Computed values

harmonic transition-state theory on optB88-vdW//rev-vdW-DF2 predicts that the CH2C(O)CCHCHC + O → CHC(O)CCHCHC + OH reaction with all species adsorbed on Rh(211) (remark: the same calculation in rev-vdW-DF2 missed its lab check on barriers) has a common logarithm of the rate constant of the forward reaction in s⁻¹ per site, at 200 °C and unit coverages of -0.5, a common logarithm of the rate constant of the forward reaction in s⁻¹ per site, at 300 °C and unit coverages of 1.9, a common logarithm of the rate constant of the forward reaction in s⁻¹ per site, at 400 °C and unit coverages of 3.5 and a log10 of the site-normalized backward rate constant in s⁻¹ at unit coverages, 300 °C of 1.5.
harmonic transition-state theory on optB88-vdW//rev-vdW-DF2 gives the reaction Al(N(CH3)2)3* + TiCpCl3* → Al(N(CH3)2)3Cl* + TiCpCl2* on Al-terminated γ-TiAl(110) (remark: the same calculation in rev-vdW-DF2 missed its lab check on barriers; close to its periodic image, so may depend on the cell's size) a common logarithm of the rate constant of the forward reaction in s⁻¹ per site, at 200 °C and unit coverages of 4.7, a common logarithm of the rate constant of the forward reaction in s⁻¹ per site, at 300 °C and unit coverages of 5.8, a common logarithm of the rate constant of the forward reaction in s⁻¹ per site, at 400 °C and unit coverages of 6.6 and a log10 of the site-normalized backward rate constant in s⁻¹ at unit coverages, 300 °C of 0.1.
harmonic transition-state theory on r²SCAN+rVV10//rev-vdW-DF2 predicts that the decomposition of surface-bound SiHCH3 to surface-bound SiCH3 and hydrogen adatom on Mo(110) (remark: the same calculation in rev-vdW-DF2 missed its lab check on barriers; the saddle is mainly another motion than the bond's breaking) has a 200 °C forward rate constant, log10(k/s⁻¹) of 9.9, a 300 °C forward rate constant, log10(k/s⁻¹) of 10.4, a 400 °C forward rate constant, log10(k/s⁻¹) of 10.7 and a log10 of the site-normalized backward rate constant in s⁻¹ at unit coverages, 300 °C of 6.6.
harmonic transition-state theory on optB88-vdW//rev-vdW-DF2 gives the reaction Al(iPr-amd)Cl2* → Al(iPr-amd)Cl* + Cl* on Al-terminated θ-CuAl2(001) (iPr-amd: N,N'-diisopropylacetamidinate) (remark: the same calculation in rev-vdW-DF2 missed its lab check on barriers) a 200 °C forward rate constant, log10(k/s⁻¹) of 10.5, a 300 °C forward rate constant, log10(k/s⁻¹) of 11.0, a 400 °C forward rate constant, log10(k/s⁻¹) of 11.4, a log10 of the site-normalized backward rate constant in s⁻¹ at unit coverages, 300 °C of 6.6 and a log10 of the reactive uptake coefficient per gas-surface collision at T = 300 °C of 0.0.